Q: What does one-shot HSE06 on r²SCAN+rVV10 orbitals and geometries give for an m-Hf0.5Zr0.5O2 (010) slab in vacuum (P21/c, 6 cation layers) (clean slab, biaxial strain ε = +3%, Hf planes alternating with Zr planes) (remark: this method missed its lab check; the k-mesh can miss a band edge)?
A: The IP (bulk VBM, average of both sides) is 8.89 eV.